Simulation summary

We ran GGA-PBEsol on the (010) facet of LiLa2ReO6 (lithium lanthanum rhenium oxide) (P21/c) (5.7 Å thick film) and found that its ionization energy is 4.94 eV.

When the (11-20) facet of TiZnGa intermetallic (P-6m2) (12.5 Å thick film) is calculated with rev-vdW-DF2 (remark: doubtful: it includes the strain energy of another functional's geometry), the surface energy per unit area is 1.54 J/m^2.

When LaTiNi2Ge2 (lanthanum titanium nickel germanide) (P-3m1) is calculated with GGA-PBEsol, the average volume per atom is 16.9 Å³/atom.

We ran HSE on I substituting for Te in merenskyite (PdTe2) (x_I = 5.56%) and found that its density of states N(E) averaged over approximately EF ± 0.4 eV is 0.393 states/eV per atom.

We ran GGA-PBEsol on the (010) facet of roterbärite (CuPdBiSe3) (7.9 Å thick film) and found that its electron affinity (EA) is 5.08 eV.

When a neutral Cd vacancy (4-fold site) in Cd2OS (Cmc21) (supercell size: 32 atoms, reference: pure elements) is calculated with MACE-MPA-0 (machine-learned potential), the defect formation enthalpy ΔHf is 3.25 eV.

We ran DFT-LDA on Cl substituting for C in Mo4InGeC2 (P-6m2) (sublattice concentration 1/8) (remark: doubtful: it includes the strain energy of another functional's geometry) and found that its substitution energy is 2.76 eV.

We ran HSE on Cd2SeTe(110) surface (Pmc21) (11.5 Å thick film) and found that its nearest-neighbor distance averaged over all atoms is 2.661 Å, its geometric slab thickness excluding atomic radii is 9.773 Å and its closest atom–atom distance is 2.532 Å.

When a neutral Pt vacancy (6-fold site) in Sr3Pt7Au2 intermetallic (C2/m) (36-atom supercell) is calculated with r²SCAN+SOC, the density of states N(E) averaged over approximately EF ± 0.4 eV is 0.471 states/eV per atom.

When Ba4HfSn3O12 (barium hafnium tin oxide) (R-3m) is calculated with MACE-MPA-0 (machine-learned potential), the formation energy is -2.59 eV/atom.

We ran DD-RSH-CAM on a neutral Fr vacancy in FrAsSe3 (P21) (30-atom supercell) and found that its calculated energy separation between the highest filled and lowest empty states is 0.000 eV.

We ran r²SCAN on LaCu4In intermetallic (F-43m) and found that its formation energy is -0.22 eV/atom.